Q: What does DD-RSH-CAM give for Na<sub>Mg</sub> in ordered Mg<sub>0.25</sub>Zn<sub>0.75</sub>Se [P-43m] (ordered alloy) (remark: a lower state may be missing; a further charge may be stable; this method missed its lab check)?
A: The most positive stable charge state is 1 e and the lowest stable charge state q is -1 e.

Task: estimate the r2SCAN with HSE06 band edges result for Se on O's site in tetragonal BaTiO3 [P4mm] (on the 1b site with 2 Ti neighbours at a mean 2.05 Å) (remark: the perfect host is probably unstable at 0 K; a further charge may be stable).
Answer: most positive stable charge state 4 e and lowest stable charge state q 0.00 e

Q: What does HSE06 give for Pb<sub>Mg</sub> in ordered Mg<sub>0.75</sub>Cd<sub>0.25</sub>Te [P-43m] (ordered alloy) (remark: a further charge may be stable)?
A: The most positive stable charge state is 2 e and the lowest stable charge state q is 0.00 e.

Q: What does r2SCAN with HSE06 band edges give for vanadium (V, which isn't a vacancy) on Mg's site in MgAl2O4 spinel [Fd-3m] (remark: a further charge may be stable; this method missed its lab check)?
A: The most positive stable charge state is 3 e.

Q: What does DD-RSH-CAM give for Nb<sub>Ga</sub> in ordered Ga<sub>0.125</sub>Al<sub>0.875</sub>N [Cm] (ordered alloy)?
A: The most positive stable charge state is 2 e and the lowest stable charge state q is -1 e.

Task: estimate the r2SCAN+rVV10 with HSE06 band edges result for Au<sub>Mo</sub> in 2H-molybdenum(IV) selenide (remark: a further charge may be stable).
Answer: most positive stable charge state 1 e and lowest stable charge state q -1 e

Q: What does HSE06 give for Ge on As's site in Al4Sb3As [P-43m] (an ordered alloy) (remark: not checked against measurements)?
A: The most positive stable charge state is 0.00 e and the lowest stable charge state q is -1 e.

Q: What does DD-RSH-CAM give for Si<sub>Bi</sub> in BiSbTe<sub>3</sub> [P2/m] (ordered alloy) (remark: this method missed its lab check)?
A: The most positive stable charge state is 0.00 e and the lowest stable charge state q is -1 e.